According to DFT-LDA, ordered YCoSi0.5Ge0.5 [Imma, No. 74] (remark: doubtful: it includes the strain energy of another functional's geometry) has a ΔH_mix relative to YCoSi (P4/nmm) and YCoGe (P4/nmm) of 3.074 meV per atom.